| compound | functional | remark | smallest bond length between Al of the adsorbate and Ni of the surface [Å] | nearest-neighbor distance from adsorbate Al to surface Al [Å] | smallest bond length between H of the adsorbate and Ni of the surface [Å] | longest C-C bond length in the adsorbate [Å] | longest Al-C bond length in the adsorbate [Å] | longest Al-H bond length in the adsorbate [Å] |
|---|---|---|---|---|---|---|---|---|
| AlH2(EtCp) adsorbed on Al/Ni-terminated NiAl(110) | rev-vdW-DF2 | some starts fell apart, so it may be short-lived | 2.35 | 2.82 | 1.54 | 1.53 | 2.12 | 1.91 |